Simulation summary

Compound & Space group & Case & Theory & Remark & Result \\
\hline
4H-silicon carbide & - & Al_{Si}–H_{i} complex, global-minimum configuration found for each charge state & DD-r2SCAN & the pair may not be bound; not checked against measurements & lowest principal value of the force dipole tensor at defect charge q = -2, Fermi level at the top of the valence band (positive when it dilates the crystal) 5.7 eV; median eigenvalue of P_ij for q = -2 and E_F = E_v (positive = lattice expansion) 6.6 eV; maximum principal elastic dipole, charge -2, E_F − E_VBM = 0 (positive for expansion) 17.1 eV \\
monoclinic gallium oxide & - & Au_{Ga} center, global-minimum configuration found for each charge state & DD-r2SCAN & not checked against measurements & minimum principal component of the elastic dipole tensor for q = 0 (positive = expansive) 6.0 eV; P_2 (q = 0), elastic dipole tensor eigenvalue with P_1 ≤ P_2 ≤ P_3 (positive for expansion) 8.0 eV; largest principal value of the elastic dipole tensor in charge state 0 (positive for lattice expansion) 19.4 eV \\
IGZO & P2/m, No. 10 & Ga_{In} center, ordered cation arrangement, most stable geometry at each charge q & HSE & not checked against measurements & minimum principal component of the elastic dipole tensor for q = 0 (positive = expansive) -11.2 eV; P_2 (q = 0), elastic dipole tensor eigenvalue with P_1 ≤ P_2 ≤ P_3 (positive for expansion) -10.4 eV; largest principal value of the elastic dipole tensor in charge state 0 (positive for lattice expansion) -4.1 eV \\
α-alumina & R-3c, No. 167 & Ru_{i} center, global-minimum configuration found for each charge state & r²SCAN & not checked against measurements & lowest principal value of the force dipole tensor at defect charge q = +2, Fermi level at the top of the valence band (positive when it dilates the crystal) 17.2 eV; median eigenvalue of P_ij for q = +2 and E_F = E_v (positive = lattice expansion) 17.2 eV; maximum principal elastic dipole, charge +2, E_F − E_VBM = 0 (positive for expansion) 40.8 eV \\
zinc-blende SiGe & - & B_{Ge}–Vac_{Si} complex, ordered phase of the alloy, minimum-energy defect configuration at each q & DD-r2SCAN & not checked against measurements & lowest principal value of the force dipole tensor at defect charge q = +1, Fermi level at the top of the valence band (positive when it dilates the crystal) -14.9 eV; median eigenvalue of P_ij for q = +1 and E_F = E_v (positive = lattice expansion) -14.9 eV; maximum principal elastic dipole, charge +1, E_F − E_VBM = 0 (positive for expansion) -0.5 eV \\
beta-silicon nitride & P6_3/m, No. 176 & C_{Si}–H_{i} complex, global-minimum configuration found for each charge state & DD-r2SCAN & not checked against measurements & lowest principal value of the force dipole tensor at defect charge q = -3, Fermi level at the top of the valence band (positive when it dilates the crystal) -4.3 eV; median eigenvalue of P_ij for q = -3 and E_F = E_v (positive = lattice expansion) 10.7 eV; maximum principal elastic dipole, charge -3, E_F − E_VBM = 0 (positive for expansion) 20.7 eV \\
A-type lanthanum oxide & - & Hf_{La}–Vac_{La} complex, lowest-energy state along the hop path & GGA-PBEsol & a rival form or path lies close; not checked against measurements & lowest principal value of the force dipole tensor at defect charge q = -2, Fermi level at the top of the valence band (positive when it dilates the crystal) -7.0 eV; median eigenvalue of P_ij for q = -2 and E_F = E_v (positive = lattice expansion) 0.0 eV; maximum principal elastic dipole, charge -2, E_F − E_VBM = 0 (positive for expansion) 0.2 eV \\
monoclinic HfO2 & P21/c & vacancy of Hf next to interstitial Li, in its lowest form at each charge & DD-r2SCAN & not checked against measurements & lowest principal value of the force dipole tensor at defect charge q = -1, Fermi level at the top of the valence band (positive when it dilates the crystal) -6.4 eV; median eigenvalue of P_ij for q = -1 and E_F = E_v (positive = lattice expansion) 1.6 eV; maximum principal elastic dipole, charge -1, E_F − E_VBM = 0 (positive for expansion) 10.7 eV \\
cubic indium oxide & - & N_{O}–H_{i} complex, global-minimum configuration found for each charge state & HSE & not checked against measurements & minimum principal component of the elastic dipole tensor for q = 0 (positive = expansive) 2.7 eV; P_2 (q = 0), elastic dipole tensor eigenvalue with P_1 ≤ P_2 ≤ P_3 (positive for expansion) 3.6 eV; largest principal value of the elastic dipole tensor in charge state 0 (positive for lattice expansion) 4.9 eV \\
wurtzite aluminum nitride & P6_3mc, No. 186 & K_{Al} center, global-minimum configuration found for each charge state & DD-r2SCAN & not checked against measurements & lowest principal value of the force dipole tensor at defect charge q = -2, Fermi level at the top of the valence band (positive when it dilates the crystal) 9.2 eV; median eigenvalue of P_ij for q = -2 and E_F = E_v (positive = lattice expansion) 32.4 eV; maximum principal elastic dipole, charge -2, E_F − E_VBM = 0 (positive for expansion) 32.4 eV \\
diamond cubic silicon & Fd-3m, No. 227 & B_{Si}–H_{i} complex, global-minimum configuration found for each charge state & HSE & - & minimum principal component of the elastic dipole tensor for q = 0 (positive = expansive) -6.3 eV; P_2 (q = 0), elastic dipole tensor eigenvalue with P_1 ≤ P_2 ≤ P_3 (positive for expansion) -6.3 eV; largest principal value of the elastic dipole tensor in charge state 0 (positive for lattice expansion) -0.3 eV \\
low quartz (silica) & - & Tc_{Si} center, global-minimum configuration found for each charge state & DD-r2SCAN & the supercell may bias an open shell's anisotropy; not checked against measurements & lowest principal value of the force dipole tensor at defect charge q = +1, Fermi level at the top of the valence band (positive when it dilates the crystal) -1.3 eV; median eigenvalue of P_ij for q = +1 and E_F = E_v (positive = lattice expansion) 1.3 eV; maximum principal elastic dipole, charge +1, E_F − E_VBM = 0 (positive for expansion) 2.5 eV \\